| compound | symmetry | system | functional | remark | result |
|---|---|---|---|---|---|
| BaRh$_2$Ga$_2$ | Fddd | - | r²SCAN | - | cell volume per atom 21.5 Å³ per atom |
| Y$_2$Ni$_4$GeP$_3$ | P$\bar{4}$m2 | - | r²SCAN | - | unscreened free-electron (Drude) plasma energy 3.81 eV; minimum Drude plasma frequency over polarization directions 2.89 eV; lowest volume plasmon energy E$_p$ 18.46 eV; solar-weighted absorptance of an optically thick sample 47 %; luminous transmittance T$_{lum}$ for a 10 nm thin film 28 %; hyperbolic bandwidth 0.00 eV |
| Ca2Ir2O7 | Fd-3m | - | r²SCAN | - | density of states at the Fermi energy 0.44 per eV per atom |
| BiZrSi$_2$O$_8$ | I$\bar{4}$m2 | - | r²SCAN | - | cell volume per atom 11.6 Å³ per atom |
| Fe6Pd5Au | Immm | - | r²SCAN | - | plasma frequency 6.20 eV; √⟨v_F²⟩ 5.87 ×10⁵ m/s; ρλ 9.54 ×10⁻¹⁶ Ω m²; min. plasma freq. 6.09 eV; maximum Drude plasma frequency 6.32 eV; product of bulk resistivity and mean free path (ρ$_{0λ}$) along the optimal axis 8.89 ×10⁻¹⁶ Ω m² |
| LaAgGa2 | Pnma | - | r²SCAN | - | plasma frequency 1.24 eV; √⟨v_F²⟩ 3.67 ×10⁵ m/s; ρλ 123 ×10⁻¹⁶ Ω m²; min. plasma freq. 0.99 eV; maximum Drude plasma frequency 1.40 eV; product of bulk resistivity and mean free path (ρ$_{0λ}$) along the optimal axis 98.7 ×10⁻¹⁶ Ω m² |
| RhNb3(PO4)6 | R3 | - | r²SCAN | - | ∂E$_g$/∂p -6.6 meV/GPa; calculated band-gap deformation potential dE_g/d ln V 0.40 eV; calculated derivative of the smallest direct gap with respect to ln V 0.31 eV; bulk modulus (K) 61.4 GPa |
| Ti6CoNi2 | Amm2 | - | r²SCAN | - | ε$_2$^inter(0.5 eV) 49; ε$_2$^inter(0.75 eV) 45; ε$_2$^inter(1 eV) 43; ε$_2$^inter(1.25 eV) 36; ε$_2$^inter(1.5 eV) 28; ε$_2$^inter(2 eV) 23 |
| Rb2CeCu2Se4 | C2/m, no. 12 | - | r²SCAN+rVV10 | - | distance between the nearest copper and selenium atoms 2.43 Å; distance between the nearest cerium and selenium atoms 2.85 Å; distance between the nearest rubidium and selenium atoms 3.39 Å |
| Mg4HfPt5 | P4/mmm | - | r²SCAN | - | DOS at the Fermi level (SOC included) 0.40 per eV per atom; atomisation energy per atom including spin-orbit effects 4.76 eV/atom |
| LaYSc6 | P-6m2 | - | r²SCAN | metallic, and in good metals electrons carry most of the heat | B/G 1.69; longitudinal sound velocity 4.73 km/s; v$_t$ 2.72 km/s; Debye sound velocity v$_D$ 3.02 km/s; Debye temp. 298 K; κ$_{min}$ 0.62 W/(m·K) |
| SrAu5Si2Bi | P4/mmm | - | r²SCAN | - | cell volume per atom 23.8 Å³ per atom |
| AuS$_2$O$_6$F$_2$ | P$\bar{1}$ | - | r²SCAN+rVV10 | - | E$_{hull}$ 34 meV per atom; atomisation energy per atom 3.86 eV/atom; ρ 4.22 g/cm³; formation energy with SOC -1.239 eV/atom |
| PaFe$_2$B$_6$ | Immm | - | r²SCAN | - | magnetic moment per atom 0.32 μB per atom |
| Ti$_3$NbS$_8$ | R$\bar{3}$m | - | r²SCAN+rVV10 | - | unscreened free-electron (Drude) plasma energy 2.65 eV; minimum Drude plasma frequency over polarization directions 1.34 eV; lowest volume plasmon energy E$_p$ 7.65 eV; solar-weighted absorptance of an optically thick sample 64 %; luminous transmittance T$_{lum}$ for a 10 nm thin film 45 %; hyperbolic bandwidth 0.09 eV |
| CaNi$_2$Cu$_3$ | P6/mmm | - | r²SCAN | - | ε′(633 nm) -5.0; imaginary permittivity ε″ at 633 nm 16 |
| La$_2$Ru$_2$Zn$_2$C | C2/m | - | r²SCAN | - | magnitude of C$_Q$(Ru) 36.8 MHz; highest NQR transition frequency for Ru 9.92 MHz; EFG V$_{zz}$ (Zn) 4.35 ×10²¹ V/m²; η of the EFG at Zn 0.96; magnitude of C$_Q$(Zn) 12.8 MHz; highest NQR transition frequency for Zn 3.42 MHz |
| PtAsS | P213 | - | r²SCAN | - | wavelength of the dip in R(λ) 660 nm; R at the reflectance dip 29 % |
| Pd$_{15}$Zn$_4$Bi | P4/mmm | - | r²SCAN | - | unscreened free-electron (Drude) plasma energy 3.68 eV; minimum Drude plasma frequency over polarization directions 3.43 eV; localized surface plasmon resonance quality factor −ε$_1$/ε$_2$ at 633 nm 0.30; solar-weighted absorptance of an optically thick sample 33 %; luminous transmittance T$_{lum}$ for a 10 nm thin film 20 %; hyperbolic bandwidth 0.00 eV |
| La$_4$As$_2$PSe | P2/m | - | r²SCAN+rVV10 | - | plasma frequency 3.33 eV; √⟨v_F²⟩ 6.85 ×10⁵ m/s; ρλ 30.5 ×10⁻¹⁶ Ω m²; min. plasma freq. 3.29 eV; maximum Drude plasma frequency 3.35 eV; product of bulk resistivity and mean free path (ρ$_{0λ}$) along the optimal axis 29.9 ×10⁻¹⁶ Ω m² |
| Ba$_2$Tb$_2$Co$_4$O$_{11}$ | P2 | - | r²SCAN+U | - | ε$_2$^inter(3 eV) 4.2; ε$_2$^inter(5 eV) 1.8 |
| Sr$_4$BiSe$_2$ | Cmcm | - | r²SCAN+rVV10 | - | number of interstitial electrons per formula unit 0.33 |
| KBa$_4$Sb$_3$O$_{12}$ | Im$\bar{3}$m | 121Sb Mössbauer spectroscopy | r²SCAN | - | Sb isomer shift δ (vs. InSb) 6.51 mm/s; Sb quadrupole coupling constant 16.60 mm/s; EFG V$_{zz}$ (Sb) -37.9 ×10²¹ V/m²; η of the EFG at Sb 0.00 |
| NaCa$_2$AsO | P4/mmm | - | r²SCAN + spin-orbit coupling | - | split-off energy Δ$_{so}$ 0.23 eV; hole-band spin splitting 0.00 meV; linear-in-k valence-band spin-splitting parameter 0.00 eV Å; spin-splitting energy ΔE (CB) 0.00 meV; k-linear conduction-band spin-splitting coefficient 0.00 eV Å |